Within r²SCAN+rVV10, the reaction Al(OiPr)* + iPrOH(g) → Al(OiPr)2* + H* (on O) at a top Al atom (originally bonded to 3 O) on Al$_2$O$_3$(0001) (α phase, bare surface) (surface area of 1.37 nm² per cell) (remark: not checked against measurements) is found to have a reaction energy of the ligand's uptake of -2.78 eV.

The reaction Hf* + CO(g) → Hf(CO)* at a top Hf atom (originally bonded to 5 F and 1 O) on a-HfO$_2$ with 6.7 F/nm² (surface area of 1.19 nm² per cell) was studied in ωB97M-V//r²SCAN+rVV10 (remark: not checked against measurements; a state may be metastable; one patch of a glass that a learned potential made; the surface is metastable, as it has a lower form), where its reaction energy of the ligand's uptake equals -0.34 eV.

Within HSE06-D3(BJ)//r²SCAN+rVV10, the reaction Ni* + Cl* + HNMe2(g) → Ni(NMe2)* + HCl(g) at a top Ni atom (originally bonded to 5 Cl) on (10$\bar{1}$4) surface of NiCl$_2$ (surface area of 1.44 nm² per cell) (remark: not checked against measurements) is found to have a reaction energy of the ligand's uptake of 0.73 eV.

The reaction Zr* + F* + Hhfac(g) → Zr(hfac)* + HF(g) at a top Zr atom (originally bonded to 6 F) on β-ZrF$_4$ (100) facet (surface area of 1.54 nm² per cell) was studied in HSE06-D3(BJ)//r²SCAN+rVV10 (remark: not checked against measurements), where its reaction energy of the ligand's uptake equals -0.58 eV.

Within r²SCAN+rVV10, the reaction Mg(tfac)* + Htfac(g) → Mg(tfac)2* + H* (on O) (tfac = trifluoroacetylacetonate) at a top Mg atom (originally bonded to 5 O) on (100)-oriented MgO with a clean surface (surface area of 1.41 nm² per cell) (remark: not checked against measurements; a state may be metastable; crowded by its periodic images) is found to have a reaction energy of the ligand's uptake of -1.35 eV.

Within RPBE//r²SCAN+rVV10, the reaction Ru(HCOO)* + HCOOH(g) → Ru(HCOO)2* + 0.5 H2(g) at the added Ru atom (originally bonded to 3 Ru) on Ru(0001) slab with an adatom (surface area of 1.57 nm² per cell) (remark: not checked against measurements; its electronic state is in doubt) is found to have a reaction energy of the ligand's uptake of -0.32 eV.

The reaction Hf(CH3)3* + F* + CH4(g) → Hf(CH3)4* + HF(g) at a top Hf atom (originally bonded to 6 F) on non-crystalline HfOF$_2$ (surface area of 1.39 nm² per cell) was studied in rev-vdW-DF2//r²SCAN+rVV10 (remark: not checked against measurements; one site of one small amorphous model), where its reaction energy of the ligand's uptake equals 2.59 eV.

Within r²SCAN+rVV10, the reaction CoCl2(PMe3)* + PMe3(g) → CoCl2(PMe3)2* at the added Co atom (originally bonded to 3 Co) on Co(0001) slab with an adatom (surface area of 1.31 nm² per cell) (remark: not checked against measurements; a ligand lies nearer to the terrace than to the adatom; a state may be metastable) is found to have a reaction energy of the ligand's uptake of -1.25 eV.